At the HSE06 on r2SCAN+rVV10 geometries level, polar orthorhombic (Pca21) Hf0.5Zr0.5O2 with Er on 6.25% of the cation sites and compensating vacancies on 1.56% of the O sites ((111) film, -2% biaxial strain, Hf15Zr15Er2O63 SQS cell, homogeneous polarization switching with polar and spacer layers interchanged) (remark: not checked against measurements) shows an activation barrier for ferroelectric switching of 39.8 meV per formula unit.

According to HSE06, an Os_Mg center in magnesium oxide (MgO) (Fm-3m) (charge +1, spin 1/2, about D4h symmetry, nucleus: Os with 6 O at 2.07 to 2.14 Å, part of the defect and with the most spin) has a net spin within the atom's Voronoi cell of 0.783 electrons, a s-orbital spin population in the atom's PAW sphere of 0.038 electrons, an atomic p spin population ρ_p (PAW sphere) of 0.005 electrons, a d-orbital spin population in the atom's PAW sphere of 0.769 electrons and a N_f↑ − N_f↓ in the atom's PAW sphere of -0.003 electrons.

According to PBEsol, silicon carbide (SiC) (F-43m) (under (001)[100] shear, all other stress components relaxed) (remark: not checked against measurements; the crystal gives way abruptly) has an engineering shear strain at peak shear stress of 35.9 %.

According to HISS, the F dopant at the O site of amorphous Ga-Zn-O with cation ratio Ga:Zn = 2:1 (mean value over the sites) (remark: a learned potential made the glass; not checked against measurements) has a V_O filling energy per ½F2 (charge 0 vacant, +1 occupied, ε_F at the CBM, negative if energy is released) of -3.94 eV and a V_O filling energy per ½F2 (charge +2 vacant, +1 occupied, ε_F at the CBM, negative if energy is released) of -5.55 eV.

According to r²SCAN, polar orthorhombic (Pca21) Hf0.5Zr0.5O2 with Be on 3.12% of the cation sites and compensating vacancies on 1.56% of the O sites ((111) film with ε_xx = ε_yy = -2% in the film plane, one Zr16Hf15BeO63 SQS supercell, homogeneous reversal via space group Pbcm, O atoms traversing the cation planes) (remark: not checked against measurements) has an activation barrier for ferroelectric switching of 134.9 meV per formula unit, an E_reversed − E_initial (dopants fixed in place) of 5.2 meV per formula unit and a spontaneous polarization P_s (half the switched charge along c) of 64.4 μC/cm2.

According to harmonic transition-state theory on rev-vdW-DF2, the reaction Ru(chd)(CO)2* → Ru(chd)(CO)* + CO* on Ru(10-11) (chd: 1,3-cyclohexadiene) (remark: this method missed its lab check on barriers; an adsorbate's ring lies on the surface, and has nearly left its metal; no saddle was found on the path) has a log10 of the reverse rate constant in s⁻¹ at 300 °C, per site at unit coverages of 5.7.

At the r2SCAN+rVV10 level, polar orthorhombic (Pca21) ZrO2 with Nd on 6.25% of the cation sites and compensating vacancies on 1.56% of the O sites ((001) film at -2% biaxial strain, one quasi-random Zr30Nd2O63 cell) (remark: not checked against measurements; 4f levels left out) shows a calculated band-gap energy (counting any defect levels) of 3.81 eV.

According to r2SCAN+rVV10, an isolated Bi adatom on fully H-terminated diamond(111), one H per top C atom (remark: this method missed its lab check on metal adatoms) has an adsorption energy relative to the free atom (negative = bound) of -0.220 eV.